With HSE06, we obtain for Cu2CdSiTe3S (space group Pc) a calculated smallest direct gap of 1.362 eV.